Calculated properties

At the DFT (LDA) level, a neutral Al vacancy in GaAlNAs in P3m1 (36-atom cell, from the pure elements) (remark: doubtful: it includes the strain energy of another functional's geometry) shows a formation energy E_f of 0.9 eV.
According to DFT (PBEsol), a neutral Sn-on-Mg antisite defect in a sheet of Mg2SnBr6 (vs. pure elements, 27 atoms/cell) (remark: doubtful: it includes the strain energy of another functional's geometry) has a formation energy E_f of 2.3 eV.